First-principles data

According to PBEsol+D3, the point defect Ge_N in SiC2N4 (space group No. 224) (1-in-16 replacement) has a calculated widest gap near the Fermi level of 1.214 eV and a calculated gap between filled and empty levels of 0.000 eV.
At the r2SCAN+rVV10 level, Mg4PdAl (space group No. 97) shows a density of states within about 0.2 eV of the Fermi level of 0.302 states/eV per atom.
According to r2SCAN+SOC, the point defect Pb_Al (site 4 of 5) in La2AgAl7 (space group No. 99) (1-in-28 replacement) (remark: doubtful: it includes the strain energy of another functional's geometry) has a substitution energy of 1.0 eV.
At the PET-OMat-S (machine-learned potential) level, Au3TaSeS3 (space group R3m) shows a shear modulus (Hill average) of 14.41 GPa, a Young's modulus (Hill average) of 37.43 GPa, a highest zone-centre vibration of the computed cell of 370.2 cm⁻¹, an energy of mixing from Au3TaSe4 and Au3TaS4 in the P-43m structure of 0.076 meV/atom, a Poisson's ratio (Hill average) of 0.299 and a longitudinal speed of sound in a polycrystal of 2.675 km/s.
According to r2SCAN+SOC, the point defect Hf_Mo in gamma-MoC (space group No. 187) (1-in-18 replacement) (remark: doubtful: it includes the strain energy of another functional's geometry) has a substitution energy of 0.5 eV.
According to optPBE-vdW, a sheet of In2Te3 (space group C2/m) (1 layer) has an ionization potential of 5.0 eV.
At the r2SCAN+D3(BJ) level, In2SSe2 (space group No. 12) shows a mean spacing of the layers of 10.09 Å.
At the r2SCAN+SOC level, the point defect Hf_Nb⁰ (site 1 of 3) in HfNb5C4 (space group No. 2) (30-atom supercell, referenced to the pure elements) (remark: doubtful: it includes the strain energy of another functional's geometry) shows a formation energy of -0.3 eV.